| Compound | Symmetry | Case | Method | Remark | Formation energy [eV] |
|---|---|---|---|---|---|
| ordered La3GeTe1.5S0.5 | P-1, #2 | neutral lanthanum self-interstitial, 36-atom cell, from the pure elements | DFT (r2SCAN) | - | 3.51 |
| In7NP6 | Imm2, #44 | neutral antisite phosphorus on the indium sublattice (site 4 of 4), 28-atom cell, from the pure elements | DFT (r2SCAN) | - | 1.66 |
| YInSe3 | P3m1, #156 | neutral indium vacancy, 35-atom cell, from the pure elements | HSE06+D3(BJ) | doubtful: it includes the strain energy of another functional's geometry | 5.40 |
| GaAl2N2P | P1, #1 | neutral phosphorus vacancy (next to 3 Al and 1 Ga), 24-atom cell, from the pure elements | OFR2 | doubtful: it includes the strain energy of another functional's geometry | 2.08 |